rev-vdW-DF2 with spin-orbit coupling run on a 6-layer stack of BN in Ab Bc Ab Bc Ca Bc stacking, sites lettered from the bottom, anions in capitals (remark: not checked against measurements) finished: fraction of the VBM state localized on layer 6 from the bottom = 0.00 %, conduction band minimum at M relative to the top vacuum level = -1.763 eV, layer 1 contribution to the CBM (layers counted from the bottom) = 0.00 %, layer 2 contribution to the CBM (layers counted from the bottom) = 3 %, layer 3 contribution to the CBM (layers counted from the bottom) = 12 %, layer 4 contribution to the CBM (layers counted from the bottom) = 27 %